Formula, Symmetry, System, experimental value, Theory, Remark, Highest zone-center phonon frequency [cm-1]
ordered Ca2ZnSb0.5As0.5Bi, #8, -, -, PET-OMAD-S (machine-learned potential), without LO-TO splitting, 247
VTlF6, #166, -, -, GGA-PBEsol, without LO-TO splitting, 647
Sn5GeSi3C3, Cm, "+2% biaxial strain in the (010) plane, other dimensions held", -, GGA-PBEsol, without LO-TO splitting, 542
AlNb2C, #160, on the lattice of Nb2GaC, -, PET-OMat-S (machine-learned potential), without LO-TO splitting, 635
WLuCa2O6, #12, -, -, PET-OMAD-S (machine-learned potential), without LO-TO splitting, 752
AlIn5As6, #156, -, -, PET-MAD-S 1.6+D3(BJ) (machine-learned potential), without LO-TO splitting, 369
BiZr2NaTe2, #166, -, -, r²SCAN, without LO-TO splitting, 191
Co2RuW, #123, -, -, optB88-vdW, without LO-TO splitting, 244
NiAsSe, Pmn21, -, -, r²SCAN, without LO-TO splitting, 256
Sc3AsS2Se4, #8, +0.75% uniaxial strain along [010], -, rVV10, without LO-TO splitting, 303
NaCaLuH6, P-6, -, -, r²SCAN, without LO-TO splitting, 1256
wurtzite BeO, P63mc, +2% uniaxial strain along [1-100], "unstrained BeO (bromellite, P63mc): highest zone-centre phonon 1097 cm⁻¹ (Raman)", r²SCAN, without LO-TO splitting, 888
ZnBa2O3, #36, -, -, PET-OMat-S (machine-learned potential), without LO-TO splitting, 589
GaTaHf, #69, -, -, MACE-MPA-0 (machine-learned potential), without LO-TO splitting, 187
titanium(III) nitride, #221, -, -, GGA-PBEsol, without LO-TO splitting, 521
ordered Mg0.25Cd0.25Hg0.5S, #8, -, -, MACE-MPA-0 (machine-learned potential), without LO-TO splitting, 306